Calculated properties

## (110)-oriented Heusler ScCu2In surface (Fm-3m), 6.8 Å thin film
GGA-PBE results
density of states within about 0.2 eV of the Fermi level: 0.679 states/eV per atom

## (001)-oriented monoclinic ordered Hf0.5Ti0.5Si2 surface (C2/m), 12.8 Å thin film
GGA-PBEsol results
density of states within about 0.2 eV of the Fermi level: 0.329 states/eV per atom